Calculated properties

PBEsol+D3(BJ) gives I8BrCl3 [P1] (remark: doubtful: it includes the strain energy of another functional's geometry) a mixing energy relative to I2Br and I2Cl in the P1 structure of 4.333 meV/atom.